Calculated properties

crystal & theory & remark & activation energy for adatom hopping on the upper terrace [eV] & barrier to adatom hopping along the ascending step edge, on the lower terrace side [eV] & descent saddle-point energy for the hop mechanism, relative to the upper-edge adsorption site [eV] & step-edge (Ehrlich–Schwoebel) barrier for interlayer hopping, descent saddle minus terrace saddle [eV] & downhill exchange barrier at the step, from the upper edge [eV] & additional step-edge barrier for exchange descent, taken as descent saddle energy minus terrace saddle energy [eV] \\
\hline
a single Cu adatom at an A step (with a square microfacet) of Al(111) & DFT (PBEsol) & the same calculation in r2SCAN+rVV10 missed its lab check on barriers & 0.034 & 0.564 & 0.384 & 0.271 & 0.001 & -0.112 \\
a single Ir adatom at a close-packed step of Rh(100) & DFT (PBEsol) & the same calculation in r2SCAN+rVV10 missed its lab check on barriers & 1.286 & 0.950 & 1.627 & 0.434 & 0.962 & -0.231 \\